Simulation summary

Cu3In in I4/mmm, (100) surface, 7.6 Å film; MACE-MPA-0 (machine-learned potential); surface energy 1.05 J/m²
tetragonal GeSc2Te4 in I-4m2, no. 119, (100) facet, 5.8 Å thick film; PBEsol; surface energy 0.26 J/m²
tetragonal Ni5Sc4Ca in P4/mmm, no. 123, (110) facet, 6.7 Å thick film; LDA (remark: doubtful: it includes the strain energy of another functional's geometry); surface energy 1.48 J/m²
AlHf2C MAX phase, (10-10) facet, 8.4 Å thick film; PBEsol; surface energy 2.55 J/m²
IrSi in P21/c, (100) surface, 4.2 Å film; r2SCAN+rVV10 (remark: doubtful: it includes the strain energy of another functional's geometry); surface energy 1.88 J/m²
AuHgS in C2/m, (001) surface, 6.5 Å film; LDA (remark: doubtful: it includes the strain energy of another functional's geometry); surface energy 0.68 J/m²
alpha-Bi2Rh, (001) facet, 6.2 Å thick film; HSE06 (remark: doubtful: it includes the strain energy of another functional's geometry); surface energy 0.30 J/m²
Cd2SeTe in Pmc21, (010) surface, 7.7 Å film; BLYP (remark: doubtful: it includes the strain energy of another functional's geometry); surface energy 0.10 J/m²
rhombohedral Ir6Nb7 in R-3m, no. 166, (10-11) facet, 4.5 Å thick film; r²SCAN; surface energy 2.82 J/m²
cubic GaTi3 in Pm-3m, no. 221, (111) facet, 11.5 Å thick film; HISS (remark: doubtful: it includes the strain energy of another functional's geometry); surface energy 2.15 J/m²
hexagonal HfSi2 in P6222, no. 180, (11-20) facet, 10.6 Å thick film; PBEsol; surface energy 1.99 J/m²
tetragonal SnMg4Sb in P4/mmm, no. 123, (101) facet, 11.8 Å thick film; LDA (remark: doubtful: it includes the strain energy of another functional's geometry); surface energy 0.53 J/m²